First-principles data

| Crystal | Space group | Method | Result |
|---|---|---|---|
| Sc$_{9}$B$_{4}$C$_{3}$ | R$\bar{3}$m | DFT-r2SCAN | maximum on-site magnetic moment 0.07 μB; magnetic polarization J 0.01 T; abs(P(E$_{F}$)) 5 %; lowest energy among non-FM spin configurations, referenced to FM 5 meV per magnetic atom |
| sodium tin fluoride (NaSn$_{2}$F$_{5}$) | P$\bar{1}$ | r²SCAN+rVV10 | calculated minimum vertical gap between the valence and conduction bands 3.71 eV |
| Cu$_{4}$SI$_{2}$ | C2 | r²SCAN with spin-orbit coupling | r²SCAN spin-splitting energy ΔE at the VBM 62 meV; r2SCAN-calculated Rashba SOC parameter α of the VB edge 0.22 eV Å; single-axis spin fraction at the valence band edge in r²SCAN 52 %; r2SCAN overall share of valence-band-edge spins along a single axis 52 %; conduction-band-edge spin splitting calculated with r²SCAN 3 meV |
| LiHgAs2O6 | R-3 | r²SCAN+rVV10 | E$_{f}$ -1.43 eV/atom |
| La$_{4}$Ga$_{3}$ intermetallic | I$\bar{4}$3d | DFT-r2SCAN | average volume per atom 29.6 A^3/atom |
| LiC$_{5}$O$_{4}$N$_{2}$H$_{3}$·H$_{2}$O | P1 | the Bethe-Salpeter equation (on r²SCAN's bands) | first bright exciton's total oscillator strength 0.95 per nm³; singlet–triplet energy gap ΔE$_{ST}$ 901.3 meV; lowest bright exciton oscillator strength for optimally polarised light 2.8 per nm³; lowest singlet exciton binding energy from the Bethe–Salpeter equation 2.269 eV; energy difference ΔE between the lowest bright exciton and the lowest singlet state 593 meV |
| Ca$_{3}$Ir$_{4}$Ga$_{4}$ intermetallic | I$\bar{4}$3m | DFT-r2SCAN | plasma energy ħω_p (r2SCAN) 2.09 eV; r2SCAN square-wire resistivity ρ (w = 8 nm, T = 300 K) 122.9 μΩ·cm; Ziman resistivity ρ$_{e}$-ph at T = 77 K (r²SCAN) 15.09 μΩ·cm; temperature coefficient of the phonon-limited resistivity at room temperature in r2SCAN 0.35 % per K; Drude transport lifetime τ$_{tr}$ at room temperature 14.0 fs; maximum-to-minimum directional resistivity ratio from the r²SCAN functional 1 |
| Rb$_{2}$SnI$_{2}$Br$_{4}$ | I4/m | r²SCAN+rVV10 | effective mass of electrons 0.43 m₀ |
| Bi$_{2}$S$_{2}$ICl | Pmm2 | HSE06+D3 | calculated minimum vertical gap between the valence and conduction bands 2.05 eV; theoretical density 5.96 g/cm^3; decomposition energy ΔE$_{d}$ (compound minus competing phases) 78 meV/atom |
| SrNiSn$_{4}$ intermetallic | Cmcm | DFT-PBE | minimum plasma frequency over all directions 4.28 eV; maximum plasma frequency over all directions 4.65 eV; RMS Fermi velocity v$_{F}$,rms 5.99 10⁵ m/s; electron mean free path–resistivity product λρ_0 15.5 10⁻¹⁶ Ω m²; (ρλ)_min (best transport axis) 14.4 10⁻¹⁶ Ω m²; ρ × λ (worst-case axis) 16.9 10⁻¹⁶ Ω m² |
| thorium nickel carbide (ThNiC$_{2}$) | Amm2 | DFT-r2SCAN | theoretical density 9.75 g/cm^3; cohesive energy E$_{c}$ 6.77 eV/atom; N(E$_{F}$) 0.343 per eV per atom |
| ThPtGa intermetallic | P$\bar{6}$2m | DFT-r2SCAN | average volume per atom 21.2 A^3/atom |
| Hf5Ti3Ge4O24 | C2 | PBE0 | calculated band-gap energy 5.28 eV |
| Pd4HgIn3 | Im-3m | DFT-r2SCAN | width of the photon-energy interval showing hyperbolic behaviour 0.00 eV; chroma 16; L* 70; CIE a* 16; b* (yellowness/blueness) -1; lowest of the three principal plasma energies 7.38 eV |
| MoZn$_{3}$ intermetallic | Pm$\bar{3}$m | DFT-r2SCAN | theoretical density 8.65 g/cm^3; cohesive energy E$_{c}$ 2.58 eV/atom; N(E$_{F}$) 0.22 per eV per atom |
| LiAl$_{3}$ intermetallic | P6$_{3}$/mmc | DFT-r2SCAN | average volume per atom 16.0 A^3/atom |